First-principles data

OH-terminated amorphous SiO<sub>2</sub> (4.1 OH/nm²), reaction O-Si(nPr)Cl2* + H2O → O-Si(nPr)Cl(OH)* + HCl (co-reactant's ligand exchange; following O-H* + Si(nPr)Cl3 → O-Si(nPr)Cl2* + HCl; the grafted Si is bonded to one O of the surface), 1.45 nm² surface cell by r2SCAN+rVV10 (remark: one patch of a glass that a learned potential made) => net Bader charge of the reacting Si atom at the saddle point 3.06 e, net Bader charge of the reacting Cl atom at the saddle point -0.76 e, net Bader charge of the reacting O atom at the saddle point -1.30 e, net Bader charge of the reacting H atom at the saddle point 0.63 e